DFT results

## Ga2SrSi2O8 (#15)
r²SCAN results
net magnetization: 0.00 μ_B/atom

## Gd2Si2O7 (P41212), (101) surface
r²SCAN results
remark: perhaps lowered by a distortion
γ_surf: 1.16 J/m^2